Calculated properties

PBEsol run on zinc-blende Ge0.5Si0.5, point defect Sb_Ge, ordered model, charge +1 finished: isotropic on-site force constant of Sb = 11.5 eV/Å²
HSE06 run on GaP, point defect Sb_P, neutral finished: isotropic on-site force constant of Sb = 13.4 eV/Å²
r2SCAN run on diamond-cubic Ge in Fd-3m, Sb on Ge's site, charge +1 finished: isotropic on-site force constant of Sb = 11.2 eV/Å²
r2SCAN run on alpha-Ga2O3, point defect Sb_Ga, charge +2 finished: on-site force constant of Sb along the softest direction = 37.1 eV/Å², intermediate principal value of the onsite force-constant tensor Φ_ii of the antimony atom = 41.5 eV/Å², on-site force constant of Sb along the stiffest direction = 41.5 eV/Å²
r2SCAN run on AlSb finished: isotropic on-site force constant of Sb = 9.1 eV/Å²
HSE06 run on AlAs, point defect Sb_As, neutral finished: isotropic on-site force constant of Sb = 11.4 eV/Å²
r2SCAN run on rhombohedral ZnInGaO4 in R3m, point defect Sb_In, ordered model, charge +2 finished: on-site force constant of Sb along the softest direction = 25.7 eV/Å², intermediate principal value of the onsite force-constant tensor Φ_ii of the antimony atom = 36.6 eV/Å², on-site force constant of Sb along the stiffest direction = 36.6 eV/Å²
r2SCAN run on InP, point defect Sb_In, charge +2 finished: isotropic on-site force constant of Sb = 11.5 eV/Å²
PBEsol run on c-BAs, point defect Sb_B, charge +1, 1 unpaired electron (remark: from a small supercell, whose images affect the defect strongly) finished: on-site force constant of Sb along the softest direction = 16.9 eV/Å², intermediate principal value of the onsite force-constant tensor Φ_ii of the antimony atom = 16.9 eV/Å², on-site force constant of Sb along the stiffest direction = 17.0 eV/Å²
PBEsol run on cubic In2O3, point defect Sb_In, S6-symmetric In site, charge +2 finished: on-site force constant of Sb along the softest direction = 24.7 eV/Å², intermediate principal value of the onsite force-constant tensor Φ_ii of the antimony atom = 34.1 eV/Å², on-site force constant of Sb along the stiffest direction = 34.1 eV/Å²
r2SCAN run on GaN, point defect Sb_Ga, neutral finished: on-site force constant of Sb along the softest direction = 17.1 eV/Å², intermediate principal value of the onsite force-constant tensor Φ_ii of the antimony atom = 17.6 eV/Å², on-site force constant of Sb along the stiffest direction = 17.6 eV/Å²